First-principles data

compound, space group, case, method, remark, result
"H-passivated 4H-SiC(0001), one H per surface Si, after H→Cl exchange of 12.2 atoms per nm²", -, 0.98 nm² cell, r2SCAN+rVV10, "a rebuilt layer, which a real surface needn't reach; on the hexagonally stacked one of this polytype's two terraces", total number of ruptured back bonds in the cell 12
molybdenum disilicide, "I4/mmm, No. 139", Ir_i diffusion, RPBE on r2SCAN geometries, not checked against measurements, migration barrier within the (001) plane 3.12 eV; upper bound on the migration barrier for three-dimensional diffusion 3.54 eV
clean (10-10) surface of GaN, -, "surface N atom (bonded to 3 Ga, and to Si of the adsorbate; 0.2 Å above the adsorbate-free surface's top heavy atom) beside intact adsorbed Si2Cl6, coverage 1.01 per nm²", r2SCAN+rVV10, "partly dissociated, with a bond stretched by over 18%; at best metastable, as a reacted form is lower", smallest bonded N–Ga distance 1.97 Å; maximum N–Ga bond length 2.07 Å; r(N_surf–Si_ads) 1.76 Å
HCHO adsorbed on F-precovered Ru(0001) with 11.8 F atoms per nm², -, 1.02 nm² cell, r2SCAN+rVV10//rev-vdW-DF2, the same calculation in rev-vdW-DF2 missed its lab check on clean surfaces, adsorption energy E_ads (negative = bound) -1.28 eV; ΔE_ads relative to the clean surface (positive = weaker adsorption) 0.33 eV
"dissociation of adsorbed NbI5 into adsorbed NbI4 and I on the H-covered, Si-terminated NbSi2(10-12) surface (9.8 H nm⁻²)", -, 1.53 nm² cell, rev-vdW-DF2, "this method missed its lab check on clean surfaces' barriers; the surface itself rearranges; the layer rearranges into a higher form than its reference, and a lower one may exist; any barrier to entering the layer is left out", transition-state energy referenced to the vapour-phase reactant -2.14 eV
Al2SeTe2 quintuple layer of α-In2Se3 type (Te-Al-Se-Al-Te from the top), -, "uniform polarization reversal at fixed lattice, starting with the fourfold metal below and sixfold above, s is the path length over all atoms", r2SCAN+rVV10, not checked against measurements, energy relative to the initial state at s = 0.31 Å 7.7 meV per 5-atom cell; energy relative to the initial state at s = 0.6 Å 24.8 meV per 5-atom cell; energy relative to the initial state at s = 0.88 Å 51.0 meV per 5-atom cell; energy relative to the initial state at s = 1.17 Å 78.1 meV per 5-atom cell; energy relative to the initial state at s = 1.46 Å 98.1 meV per 5-atom cell; energy relative to the initial state at s = 1.75 Å 109.4 meV per 5-atom cell
amorphous In-Zn oxide (In:Zn = 1:5), -, "O atom (bonded to 2 In and 2 Zn; 2.84 Å from the defect) at interstitial H (charge -1; as H on metal; nearest metals Zn at 1.7 Å, Zn at 1.7 Å, Zn at 2.6 Å, In at 2.6 Å and In at 3.3 Å)", r2SCAN meta-GGA, "not checked against measurements; a learned potential made the glass; usually not the lowest form at this charge; without the cell's charged background, about 0.2 eV higher per unit of positive charge; with the core hole its sign may differ", "initial-state O 1s core-level binding energy shift relative to the O average in the defect-free film 0.27 eV; initial-state contribution to the O 1s binding energy shift, referenced to the same atom with no defect present 0.14 eV"
Ru2Al3, "I4/mmm, No. 139", "S at an interstitial site (S_i), under 1 bar each of H2S and H2, if no compound forms", RPBE on rescaled r2SCAN geometries, not checked against measurements, log10 of the sulfur solubility (atoms per host atom) at 100 °C -37.1; log10 of the sulfur solubility (atoms per host atom) at 400 °C -22.1; log10 of the sulfur solubility (atoms per host atom) at 800 °C -15.0
H_i near the Al2O3/GaAs(001) interface with As termination, -, "7.3 Å into the GaAs from interface 2, the lower As-terminated (001) face of GaAs against Al2O3, bonded to 1 As + 1 Ga at charge +1, bonded to 1 Ga at charge -1", HISS, one site in one model; a metastable level in HSE06; its depth differs with its charge; the same calculation in HSE06 missed its lab check, 0/-1 CTL relative to the GaAs VBM 0.81 eV
AlN(0001) with 3/4 ML of F (1 ML = one per top-layer Al atom), -, "C atom (in C2H5; bonded to 2 H and C, and to Al of the surface) of reacted ZnEt2 (split into C2H5Zn (on F) and C2H5 (on Al)), coverage 1.00 per nm²", r2SCAN ΔSCF on r2SCAN+rVV10 geometries, "its lab check passed, but had no case like this; the slab has an unscreened polarization field; the slab's own field lowers the top's lines by roughly 0.55 eV against the substrate's; other products may be lower", "C 1s core ionization energy (relative to the vacuum level of the surface with no adsorbate, calibrated using one experimental peak) 288.92 eV"
zirconium trialuminide, "I4/mmm, No. 139", "freestanding NW (wire axis ∥ [100], D = 0.94 nm), D023 structure, 16 atoms per repeat, as Al12Zr4", RPBE on rescaled r2SCAN geometries, not checked against measurements, E − E_bulk per atom at 0 K 0.808 eV atom⁻¹; excess energy per unit nominal surface area at 0 K 1.72 J/m^2
zinc-blende gallium arsenide, -, "Au-for-Ga substitution (Au_Ga), neutral, 2 unpaired electrons", HSE06 hybrid DFT, "rough, as its electronic state depends on the k-points", distance between Au and its nearest As neighbour 2.51 Å; spring constant for stretching between gold and the closest arsenic atom 5.3 eV/Å²; Au–As distance (2nd to 4th nearest As atoms) 2.51 Å; Au–As stretching force constant for the 2nd to 4th nearest As atoms 4.4 eV/Å²
alpha-tellurium dioxide, "P41212, No. 92", Pd at an interstitial site (Pd_i), r2SCAN meta-GGA, the spin is unsure; a lower state may be missing, "Pd site-projected magnetic moment inside the PAW augmentation sphere, defect charge +1 0.60 μ_B"
zinc-blende indium phosphide, "F-43m, No. 216", "Li at an interstitial site (Li_i), charge +1", PBEsol (partly with r2SCAN force constants) + T-matrix, not checked against measurements; the defect's scattering is probably a little low; a charged defect's resonance can depend on the cell's size, lowest phonon resonance frequency (sharp or broad resonance) in the scattering phase shifts 2.7 THz
non-crystalline Ga-Zn oxide of metal composition Ga:Zn = 5:1, -, "Ga atom (bonded to 5 O; 2.53 Å from the defect) at interstitial H (charge +1; as a hydroxyl; nearest metals Ga at 2.4 Å, Ga at 2.5 Å, Ga at 2.9 Å, Ga at 3.0 Å and Ga at 3.0 Å)", r2SCAN meta-GGA, "not checked against measurements; a learned potential made the glass; without the cell's charged background, about 0.2 eV higher per unit of positive charge; with the core hole its sign may differ", "initial-state Ga 1s core-level binding energy shift relative to the Ga average in the defect-free film 0.21 eV; initial-state contribution to the Ga 1s binding energy shift, referenced to the same atom with no defect present 0.25 eV"
an O vacancy near the interface of amorphous ZrO2 on amorphous SiO2, -, "5.7 Å into the amorphous ZrO2 from interface 2, at a site bonded to 3 Zr", HSE06 hybrid DFT, one site in one model; the glass itself may hold the carrier; this method missed its lab check, "optical (vertical) transition level ε_opt(0→-1) with respect to the valence band maximum of amorphous ZrO2 5.32 eV; lattice relaxation energy following the vertical 0 → -1 transition 0.66 eV; optical (vertical) transition level ε_opt(-1→0) with respect to the valence band maximum of amorphous ZrO2 3.86 eV; lattice relaxation energy following the vertical -1 → 0 transition 0.80 eV; total mass-weighted displacement, 0/-1 2.2 amu^½ Å"
zinc-blende gallium antimonide, "F-43m, No. 216", "vacancy–Be defect pair (V_Sb–Be_Ga), charge 0, Cs symmetry, local vibrational mode: the 2nd highest of 3, mainly a stretch of Sb-Be", r2SCAN meta-GGA, -, "harm. freq. 512 1/cm; harmonic vibrational frequency (64-site supercell, single k-point) 515 1/cm"
zircon-type hafnium silicate, -, "Ti–P defect pair (Ti_Hf–P_Si), in its lowest form at each charge", r2SCAN meta-GGA, not checked against measurements, "(0/+1) donor level above the valence band 3.05 eV; d(E_T − E_V)/dp, +1/0 level 32 meV/GPa; pressure coefficient of the energy separation from the (+1/0) level up to the CBM -7 meV/GPa"
"CHCHCCC on η2-CuAl(001), Al/Cu termination, axes chosen so that b < c < a", -, -, optB88-vdW//rev-vdW-DF2, the same calculation in rev-vdW-DF2 missed its lab check, formation energy relative to CH4(g) and H2(g) 7.33 eV
polar orthorhombic (Pca21) HfO2 with Nd on 6.25% of the cation sites and compensating vacancies on 1.56% of the O sites, -, "(111) film at -2% biaxial strain, one quasi-random Hf30Nd2O63 cell", HSE06 on r2SCAN+rVV10 geometries, not checked against measurements; 4f levels left out, calculated band gap (counting any defect levels) 5.3 eV
MgZnO2 (Pmc21) with Ce on 3.12% of the Mg sites (6.6×10²⁰ cm⁻³), -, "ordered alloy, periodic array of neutral dopants, at the undoped r2SCAN lattice, no spin-orbit coupling", LAK on r2SCAN geometries, the same calculation in HSE06 missed its lab check, ε_F − ε_v 3.578 eV; optical band gap widening 0.728 eV; electron optical mass 0.458 m₀; unscreened plasma energy ħω_p 1.41 eV
clean amorphous Al2O3 surface, -, "C atom (bonded to 2 H, C and S) of intact adsorbed EtSH, coverage 0.90 per nm²", r2SCAN ΔSCF on r2SCAN+rVV10 geometries, "its lab check passed, but had no case like this; one small patch, and a learned potential made the glass; at best metastable, as a reacted form is lower", "C 1s core ionization energy (relative to the vacuum level of the surface with no adsorbate, calibrated using one experimental peak) 291.85 eV"
the gas-phase abstraction ScCp2Cl + SiH3 → ScCp2 + SiH3Cl, -, -, transition-state theory with Eckart tunneling on r2SCAN-D4//ωB97X-D3(BJ), "not checked against measurements; overstated, as the saddle lies below the reactants", log₁₀ of the second-order rate constant (cm³ molecule⁻¹ s⁻¹) in the infinite-pressure limit at 100 °C -15.6; log₁₀ of the second-order rate constant (cm³ molecule⁻¹ s⁻¹) in the infinite-pressure limit at 200 °C -14.3; log₁₀ of the second-order rate constant (cm³ molecule⁻¹ s⁻¹) in the infinite-pressure limit at 300 °C -13.5; log₁₀ of the second-order rate constant (cm³ molecule⁻¹ s⁻¹) in the infinite-pressure limit at 400 °C -13.2
hydroxylated hexagonal La2O3(0001) surface with 10.0 OH/nm², -, "band of the symmetric La-O stretch of OH bonded to Hf and two La (mixed with the skeletal bend at Hf bonded to three Cl and three O; one mode per cell) at the reacting site after the step O-H* + HfCl4 → O-HfCl3* + HCl, 1.2 nm² cell", rev-vdW-DF2, one of several forms of this termination; the product may have lower forms, average length of the stretching bonds 2.531 Å